Computed values

r²SCAN-D4//ωB97X-D3(BJ) run on the gas-phase ligand exchange Ir(acac)(CO)2 + Si2H6 → IrH(CO)2 + CH3C(O)CHC(CH3)OSiH2SiH3, acac: acetylacetonate (remark: not checked against measurements) finished: ΔH_rxn at 298 K = 165.2 kJ/mol
ωB97M-V//ωB97X-D3(BJ) run on the gas-phase dissociation GaMeI2 → GaI2 + CH3 (remark: not checked against measurements) finished: bond dissociation energy at 0 K = 2.98 eV
optB88-vdW//rev-vdW-DF2 run on fragmentation of adsorbed SiHCH₃ into CH₃ and SiH adspecies on Si-terminated TiSi₂(111), Strukturbericht C54 (remark: not checked against measurements) finished: energy change of the surface reaction, each species adsorbed on its own = 0.42 eV
HSE06 on r²SCAN geometries run on amorphous In-Ga-Zn oxide (In:Ga:Zn = 3:1:1), O atom (bonded to 2 In, 1 Ga and 1 Zn; 3.30 Å from the defect) at interstitial H (charge +1; as a hydroxyl; nearest metals Zn at 2.5 Å, In at 2.7 Å, Zn at 2.7 Å, In at 2.8 Å and Zn at 2.8 Å) (remark: such values missed their lab check; a learned potential made the glass) finished: ¹⁷O C_Q = -1.66 MHz
rev-vdW-DF2 run on HfO₂(1̄11) (monoclinic, hydroxylated, terminal OH 2.3/nm², bridging OH 2.3/nm²), band of the bend of OH bonded to Hf (one mode per cell) at the reacting site before the step O-H* + SiMe3Cl → O-SiMe3* + HCl, 1.3 nm² cell (remark: such values missed their lab check in r2SCAN+rVV10) finished: harmonic vibrational wavenumber ν̃ = 679 1/cm
ωB97X-D3(BJ) run on transition state of the gas-phase protolysis Rh(C2H4)2Cp + HCl → Rh(C2H4)2Cl + CpH, singlet path finished: magnitude of the imaginary vibrational frequency = 466 1/cm, Hirshfeld charge of the first reactant fragment = 0.49 e
RPBE//rev-vdW-DF2 run on reaction Ta(N(CH3)2)3N* + H* → Ta(N(CH3)2)2N* + HN(CH3)2* on N-terminated ε-TaN(10-11) (remark: a lower path, on which other bonds change too, may exist) finished: E_act vs. separately adsorbed reactants = 2.13 eV
ωB97X-D3(BJ) run on gaseous HfCp(NH2), name: amido(cyclopentadienyl)hafnium finished: Hirshfeld charge on Hf = 0.33 e, Hirshfeld charge of the cyclopentadienyl ligand = -0.11 e, Hirshfeld charge of the amido ligand = -0.22 e